Simulation summary

Crystal	Space group	System	Method	Remark	Result
RbCuTiTe3	No. 52	gap: HSE06, wavelength: 589, thickness: 50	r²SCAN with independent particles and HSE06's gap, where absorption reaches 1 per μm	by direct transitions alone, 0.19 eV above the indirect gap	E(α = 1 μm⁻¹) 1.56 eV
ThTc2Al3	No. 191	-	PBE	-	formation energy -0.39 eV per atom